Computed values

MoFe4Au (F-43m), -1% biaxial strain in the (001) plane by DFT (PBEsol) (remark: doubtful) → D_calc 11.81 g/cm3, nearest-neighbor distance averaged over all atoms 2.458 Å, minimum distance from Au to its nearest neighbors 2.734 Å, longest center-to-vertex distance in the Au coordination polyhedron 2.868 Å, strain component in the direction normal to (001) 0.950 %